DFT results

Crystal, System, Theory, Remark, Result
"loss of one H atom from adsorbed CH3C(CH2)N to the Al/Ni-terminated NiAl(110) surface, leaving CH3C(CH)N* and H*", -, rev-vdW-DF2, not checked against measurements, ΔE of reaction with adsorbates at infinite separation 0.14 eV
"CoCp2 adsorbed on bare cubic TaN(100), distorted", "undissociated, 0.65 molecules/nm²", r2SCAN+rVV10, "the program warned about an electronic state; partly dissociated, with a bond stretched by over 18%; the thin slab distorts; the surface is metastable, as it has a lower form", shortest bond length between an C atom of the adsorbate and an Ta atom of the surface 2.36 Å; shortest bond length between an Co atom of the adsorbate and an Ta atom of the surface 2.46 Å; shortest bond length between an Co atom of the adsorbate and an N atom of the surface 1.98 Å; maximum change in Co–C bond length upon adsorption 1.842 Å; largest change in C-C bond length on adsorption 0.084 Å; maximum change in C–H bond length upon adsorption 0.015 Å